DFT results

| Crystal | Space group | System | Theory | Remark | Result |
|---|---|---|---|---|---|
| PbCu16Mg8Si7Se24S8 | Cm | - | r2SCANh | - | E_form -0.72 eV atom⁻¹ |
| Cu4Be | I4/mmm | - | r²SCAN | - | magnetic moment per atom 0.00 Bohr magnetons per atom |
| AgIn3As2S2 | P-4m2 | - | HSE06+D3 | - | volume 25.5 Å³ per atom |
| Rh2(TeO3)3 | Pnma | - | r²SCAN | - | rigidity modulus 37 GPa; Young's modulus 89 GPa |
| K40Cu7PO16Se8 | Fmm2 | - | r²SCAN | - | volume 27.1 Å³ per atom |
| NaPrO2 | I4_1/amd | - | r2SCAN+rVV10 | or more | m_h* along the heaviest direction 50 m₀ |
| Hf3ReOsHg2 | Cmcm | - | r²SCAN | - | E_form -0.35 eV atom⁻¹ |
| Ca3La2Cu6 | R-3m | - | r2SCAN+rVV10 | - | Wulff-shape surface energy Σγ_hkl A_hkl/ΣA_hkl 0.77 J/m^2; area fraction of the dominant facet family in the Wulff shape 44 %; flatness of the equilibrium crystal shape 2.12; Wulff shape elongation 1; particle sphericity from the Wulff construction 0.86; formation energy E_f of 5 nm NPs 0.063 eV atom⁻¹ |
| CuIn2Al2F15 | P-1 | - | r2SCAN+rVV10 | - | ρ_calc 4.50 g/cm3; formation energy with respect to competing phases 10 meV per atom; cohesive energy 4.54 eV atom⁻¹ |
| LuHfTiRu3 | P3m1 | - | r²SCAN | - | rigidity modulus 90 GPa; Young's modulus 233 GPa |
| V8FeNi7Cu8 | Pm | - | r²SCAN | - | E_form -0.07 eV atom⁻¹ |
| TlAgZn7Be7S16 | Cm | - | r2SCANh | - | E_form -0.96 eV atom⁻¹ |
| FeRuIrGe (100) surface | P4/nmm | - | r²SCAN | - | surface energy 1.62 J/m^2 |
| CaTbTl2 | P4/mmm | (100) surface | RPBE | on the TbTl side of (100), next to Tb and Tl, at a higher saddle than the lowest, with the bond at 1.41 Å | RPBE transition-state energy for N2 dissociation 0.32 eV |
| NaLi6Pb8Cl24 | C2 | (20-1) surface | r²SCAN | perhaps lowered by a distortion | surface energy 0.13 J/m^2 |
| CuReO4 (114) surface | I-4 | - | r2SCAN+U+rVV10 | perhaps lowered by a distortion | surface energy 0.47 J/m^2 |